With r2SCAN+rVV10, we obtain for an isolated Au atom on Ru(0001) precovered with 1 ML of fcc-site H a distance to the closest H atom at the energetically most favorable site of 1.79 Å, an adatom z coordinate at its ground-state site, with the clean surface's topmost atom at z = 0 of 1.23 Å, an atoms-in-molecules (AIM) charge at the lowest-energy site of -0.07 e and an adatom spin moment magnitude (Hirshfeld) at the preferred adsorption site of 0.00 Bohr magnetons.